Calculated properties

- amorphous InGaZnO4 of low density (5.24 g/cm³), O atom (bonded to 2 Ga and 1 Zn; 2.47 Å from the defect) at interstitial H (charge +1; as a hydroxyl; nearest metals Ga at 2.3 Å, Zn at 2.6 Å, In at 2.6 Å, Zn at 3.1 Å and Zn at 3.4 Å): DFT (r2SCAN) (remark: not checked against measurements; a learned potential made the glass; without the cell's charged background, about 0.2 eV higher per unit of positive charge; with the core hole its sign may differ) O 1s XPS binding energy shift (initial-state approximation) referenced to the mean of all O sites in the defect-free film 0.19 eV, ΔE_B(O 1s, initial state) with respect to the same site in the defect-free cell 0.15 eV